Simulation summary

formula, symmetry, case, theory, remark, result
VAg₄O₄, I4̄, under biaxial strain of +0.5% in the (100) plane, GGA-PBEsol, doubtful, density of states within about 0.2 eV of the Fermi energy 0.226 states/eV per atom
W₄S₅Se₃, Pm, under biaxial strain of -1% in the (001) plane, PBE+D3(BJ), -, cell volume per atom 18.0 Å^3/atom